- InGaZnO$_{4}$ (amorphous, quench rate = 270 K/ps), Ga atom (neighbours O at 1.88, 1.95, 1.99 and 1.99 Å; H at 1.68 Å; nearest metal Ga at 2.80 Å; 1.68 Å from the defect) at an O vacancy holding one H (charge -1; as H on metal; the missing O was bonded to 1 In, 1 Ga and 2 Zn; nearest metals Ga at 1.9 Å, In at 2.2 Å, Zn at 2.2 Å, Zn at 2.7 Å and Zn at 3.6 Å): HSE06 on r²SCAN geometries (remark: such values missed their lab check; a learned potential made the glass; it may ionize in a larger cell; metals trap two of the electrons, and in HSE06 such forms are almost never as stable as charge +1; the sign means little, as η is near 1) gallium-71 quadrupolar coupling C_Q -7.9 MHz, η$_{Q}$ 0.96